{"compound": "rhombohedral PtPdNi₂", "space_group": "R3̄m, No. 166", "system": "cobalt-on-nickel substitution (next to 9 Ni and 3 Pd), 6.25% Co", "method": "DFT (r2SCAN)", "density of states within about 0.4 eV of the Fermi energy [states/eV per atom]": 1.020, "spin polarization around the Fermi energy [%]": -44.35, "total spin moment per cell [μ_B]": 16.91, "maximum local spin moment [μ_B]": 2.124}
{"compound": "tetragonal TiPd₄", "space_group": "I4/m, No. 87", "system": "neutral vacancy on the titanium sublattice, 30-atom cell", "method": "BEEF-vdW", "density of states within about 0.4 eV of the Fermi energy [states/eV per atom]": 0.836}
{"compound": "trigonal Zr₂TiNb₃N₆", "space_group": "P3m1, No. 156", "method": "N12", "density of states within about 0.4 eV of the Fermi energy [states/eV per atom]": 0.369}
{"compound": "orthorhombic Sc₃P₂", "space_group": "Pnma, No. 62", "method": "DFT (r2SCAN)", "density of states within about 0.4 eV of the Fermi energy [states/eV per atom]": 0.676}
{"compound": "triclinic HfZr₅C₅", "space_group": "P1̄, No. 2", "system": "neutral vacancy on the zirconium sublattice (site 1 of 3), 33-atom cell", "method": "DFT (r2SCAN)", "density of states within about 0.4 eV of the Fermi energy [states/eV per atom]": 0.309}
{"compound": "Ru2Co3Cu5", "space_group": "P-6m2", "system": "Ag substituting for Cu (site 1 of 3), 20% Ag", "method": "hybrid DFT (HSE06)", "density of states within about 0.4 eV of the Fermi energy [states/eV per atom]": 0.395, "spin polarization around the Fermi energy [%]": -31.06, "total spin moment per cell [μ_B]": 8.788, "maximum local spin moment [μ_B]": 2.261}
{"compound": "tetragonal Sr₂Au₄AgZn₃", "space_group": "P4̄m2, No. 115", "system": "neutral vacancy on the zinc sublattice (4-fold site), 30-atom cell", "method": "DFT (PBEsol)", "density of states within about 0.4 eV of the Fermi energy [states/eV per atom]": 0.383}
{"compound": "tetragonal MgSn₃", "space_group": "I4/mmm, No. 139", "system": "neutral vacancy on the magnesium sublattice, 32-atom cell", "method": "r²SCAN+SOC", "density of states within about 0.4 eV of the Fermi energy [states/eV per atom]": 0.490}
{"compound": "LaAgCuGe2", "space_group": "I-4m2", "method": "BEEF-vdW", "density of states within about 0.4 eV of the Fermi energy [states/eV per atom]": 0.291}
{"compound": "Ni3Sb", "space_group": "Pm-3n", "method": "r²SCAN+SOC", "density of states within about 0.4 eV of the Fermi energy [states/eV per atom]": 1.093}
{"compound": "D022 NbPd3", "space_group": "I4/mmm", "system": "Na substituting for Pd (site 1 of 2), 1 in 27", "method": "DFT (PBEsol)", "density of states within about 0.4 eV of the Fermi energy [states/eV per atom]": 0.513}
{"compound": "zinc-blende InBi", "method": "DFT (PBEsol)", "density of states within about 0.4 eV of the Fermi energy [states/eV per atom]": 0.131}
{"compound": "HfZrAl4", "space_group": "F-43m", "system": "Nb substituting for Zr, 1 in 4", "method": "hybrid DFT (HSE06)", "density of states within about 0.4 eV of the Fermi energy [states/eV per atom]": 0.307}
{"compound": "Ti2C", "space_group": "Fd-3m", "system": "La substituting for Ti, 1 in 32", "method": "r²SCAN-L", "density of states within about 0.4 eV of the Fermi energy [states/eV per atom]": 0.576}
{"compound": "BaFeAl3", "space_group": "Pm-3m", "system": "Os substituting for Fe, 1 in 7", "method": "BEEF-vdW", "density of states within about 0.4 eV of the Fermi energy [states/eV per atom]": 0.392}
{"compound": "trigonal Hf₂TaS₄Se₂", "space_group": "P3̄m1, No. 164", "system": "bismuth-on-sulfur substitution (site 2 of 2), 1 in 16", "method": "optPBE-vdW", "density of states within about 0.4 eV of the Fermi energy [states/eV per atom]": 0.323}
{"compound": "orthorhombic RhIn₅", "space_group": "Pmma, No. 51", "method": "hybrid DFT (HSE06)", "density of states within about 0.4 eV of the Fermi energy [states/eV per atom]": 0.299}
{"compound": "tetragonal BaAuSn₃", "space_group": "I4mm, No. 107", "system": "cadmium-on-gold substitution, 1 in 5", "method": "DFT (PBEsol)", "density of states within about 0.4 eV of the Fermi energy [states/eV per atom]": 0.329}
{"compound": "orthorhombic Sc₄PtAu₃", "space_group": "Pmmm, No. 47", "system": "neutral gold on the scandium site (next to 6 Au, 2 Pt and 6 Sc), 32-atom cell", "method": "HISS", "density of states within about 0.4 eV of the Fermi energy [states/eV per atom]": 0.439}
{"compound": "tetragonal Pt₂CuZn", "space_group": "P4/mmm, No. 123", "system": "neutral vacancy on the platinum sublattice, 32-atom cell", "method": "DFT-LDA", "density of states within about 0.4 eV of the Fermi energy [states/eV per atom]": 0.548}
{"compound": "Pd4AuAl", "space_group": "C2/m", "system": "neutral Au vacancy, 36-atom cell", "method": "hybrid DFT (HSE06)", "density of states within about 0.4 eV of the Fermi energy [states/eV per atom]": 0.330}
{"compound": "hexagonal InYGa", "space_group": "P6̄2m, No. 189", "method": "hybrid DFT (HSE06)", "density of states within about 0.4 eV of the Fermi energy [states/eV per atom]": 0.449}
{"compound": "tetragonal FeIrO₄", "space_group": "I4₁md, No. 109", "system": "gallium-on-iron substitution, 1 in 4", "method": "MGGAC", "remark": "doubtful", "density of states within about 0.4 eV of the Fermi energy [states/eV per atom]": 0.347, "spin polarization around the Fermi energy [%]": 1.88, "total spin moment per cell [μ_B]": 3.726, "maximum local spin moment [μ_B]": 4.016}
{"compound": "cubic PdPS", "space_group": "P2₁3, No. 198", "system": "neutral palladium on the sulfur site, 24-atom cell", "method": "HISS", "density of states within about 0.4 eV of the Fermi energy [states/eV per atom]": 0.341}
{"compound": "hexagonal CrIr", "space_group": "P6̄m2, No. 187", "system": "rhodium-on-iridium substitution, 1 in 18", "method": "HSEsol", "density of states within about 0.4 eV of the Fermi energy [states/eV per atom]": 0.654}
{"compound": "tetragonal Rh₄CuZnGa₂", "space_group": "P4/mmm, No. 123", "method": "optB86b-vdW", "remark": "doubtful: the average over energy may be far from the value at the Fermi level itself, and can even change the other way", "density of states within about 0.4 eV of the Fermi energy [states/eV per atom]": 0.642}
{"compound": "tetragonal Sr₂Pd₅P₂", "space_group": "P4/mmm, No. 123", "system": "neutral vacancy on the strontium sublattice (16-fold site), 36-atom cell", "method": "DFT (PBEsol)", "density of states within about 0.4 eV of the Fermi energy [states/eV per atom]": 0.431}
{"compound": "cubic Sc₆Al₂CO", "space_group": "Fm3̄m, No. 225", "system": "gallium-on-aluminum substitution, 1 in 8", "method": "DFT-LDA", "density of states within about 0.4 eV of the Fermi energy [states/eV per atom]": 0.461}
{"compound": "beta-ZrSi", "space_group": "Cmcm, No. 63", "system": "zinc-on-silicon substitution, 1 in 12", "method": "DFT (r2SCAN)", "density of states within about 0.4 eV of the Fermi energy [states/eV per atom]": 0.329}
{"compound": "cubic Gd₄PdGa₁₂", "space_group": "Im3̄m, No. 229", "system": "tin-on-gallium substitution (9-fold site), 1 in 24", "method": "BEEF-vdW", "density of states within about 0.4 eV of the Fermi energy [states/eV per atom]": 0.449, "maximum local spin moment [μ_B]": 6.743}
{"compound": "orthorhombic WMo₃Cu₂Al₁₀", "space_group": "Cmmm, No. 65", "system": "tantalum-on-molybdenum substitution (next to 12 Al), 1 in 6", "method": "DFT (PBEsol)", "density of states within about 0.4 eV of the Fermi energy [states/eV per atom]": 0.224}
{"compound": "orthorhombic La₂ScPd₄Sb₃", "space_group": "C222, No. 21", "system": "yttrium-on-lanthanum substitution, 1 in 6", "method": "DFT (PBEsol)", "density of states within about 0.4 eV of the Fermi energy [states/eV per atom]": 0.514}